r2SCAN+U+rVV10 run on orthorhombic C3H7MnNO7 [P2_12_12_1, orthorhombic] finished: largest spin moment within a sphere = 4.24 μB, mean spin splitting in the top 1 eV of filled states = 0.007 eV, mean spin splitting in the bottom 1 eV of empty states = 0.008 eV, best other order less best altermagnet = 0.5 meV per magnetic atom
r2SCAN+U run on Fe2Ti3Nb(PO4)6 [P1] finished: largest spin moment within a sphere = 3.51 μB
r2SCAN meta-GGA run on tetragonal Ta4FeAl intermetallic [P4/mcc, tetragonal] finished: largest spin moment within a sphere = 1.66 μB
r2SCAN meta-GGA run on Y2CoGaC [P4/mmm] finished: largest spin moment within a sphere = 1.45 μB
r2SCAN+U run on orthorhombic cesium barium cobalt oxide CsBa2CoO4 [Cmcm, orthorhombic] finished: largest spin moment within a sphere = 2.71 μB
r2SCAN meta-GGA run on triclinic indium chromium sulfide InCr5S8 [P1, triclinic] finished: largest spin moment within a sphere = 2.63 μB
r2SCAN meta-GGA run on cubic Cr3Al intermetallic [Pm-3n, cubic] finished: largest spin moment within a sphere = 2.94 μB
r2SCAN meta-GGA run on trigonal calcium manganese selenide CaMnSe2 [P-3m1, trigonal] finished: largest spin moment within a sphere = 4.47 μB
r2SCAN meta-GGA run on monoclinic CaCrOTe2 [C2/m, monoclinic] finished: largest spin moment within a sphere = 3.07 μB
r2SCAN+U run on monoclinic hafnium vanadium oxide HfVO4 [P2/c, monoclinic] finished: largest spin moment within a sphere = 0.78 μB
r2SCAN meta-GGA run on tetragonal Hf3Co2Au intermetallic [P4/mmm, tetragonal] finished: largest spin moment within a sphere = 1.52 μB
r2SCAN meta-GGA run on Mg2CoNiAs2 [Ibam] finished: largest spin moment within a sphere = 1.29 μB
r2SCAN meta-GGA run on La5AgZn2 [Ibam] finished: largest spin moment within a sphere = 0.06 μB, best other order less best altermagnet = -7.2 meV per magnetic atom
r2SCAN+rVV10 run on orthorhombic K2OsCOBr5 [Pnma, orthorhombic] finished: largest spin moment within a sphere = 0.42 μB, best other order less best altermagnet = -3.3 meV per magnetic atom
r2SCAN+rVV10 run on trigonal sodium thallium technetium chloride NaTlTcCl6 [P-31c, trigonal] finished: largest spin moment within a sphere = 2.06 μB
r2SCAN meta-GGA run on orthorhombic scandium titanium phosphide ScTiP [Pnma, orthorhombic] finished: largest spin moment within a sphere = 0.67 μB, best other order less best altermagnet = -6.1 meV per magnetic atom
r2SCAN meta-GGA run on cubic barium palladium niobium oxide Ba2PdNbO6 [Fm-3m, cubic] finished: largest spin moment within a sphere = 0.65 μB
r2SCAN meta-GGA run on monoclinic NiRh2Ir intermetallic [C2/m, monoclinic] finished: largest spin moment within a sphere = 0.65 μB
r2SCAN meta-GGA run on Gd4O4(BO3)Cl [P21/c] finished: largest spin moment within a sphere = 6.86 μB, best other order less best altermagnet = -0.7 meV per magnetic atom
r2SCAN meta-GGA run on Y3Fe2Ga9 [Immm] finished: largest spin moment within a sphere = 2.35 μB
r2SCAN+rVV10 run on triclinic CsReH2Cl8 [P-1, triclinic] finished: largest spin moment within a sphere = 1.18 μB
r2SCAN+U run on triclinic Ni3Mn2Ti(PO4)6 [P1, triclinic] finished: largest spin moment within a sphere = 3.50 μB
r2SCAN meta-GGA run on TaMnPt2 [Pmmm] finished: largest spin moment within a sphere = 3.85 μB
r2SCAN+U run on triclinic tin molybdenum fluoride SnMoF6 [P-1, triclinic] finished: largest spin moment within a sphere = 1.10 μB